First-principles data

formula & case & method & remark & solution energy (taking up rock-salt CaO and giving off monoclinic ZrO2) [eV per Ca] & magnitude of the change on doping in the vacuum-level step [eV] \\
\hline
a free-standing (001) film of 6 cation layers cut from monoclinic (P21/c) ZrO2 & 2×1 cell, bare, doped with 1 Ca for Zr and 1 O vacancy per 54 Å² cell, dopants in the middle layers & r2SCAN+rVV10 & not checked against measurements; the doped film is only metastable & 1.074 & 0.44 \\